Simulation summary

## wurtzite beryllia, -1.5% biaxial strain in the (0001) plane
HSE06@PBE results
calculated band-gap energy: 9.8 eV
measured: unstrained BeO (P63mc): band gap = 10.5 eV (300 K, average over anisotropy)

## Li2IrGa (F-43m)
PET-OMAD-S (machine-learned potential) results
longitudinal wave velocity of the polycrystalline aggregate: 4.172 km/s
S-wave velocity of the polycrystalline material: 2.109 km/s
θ_D^el: 299.8 K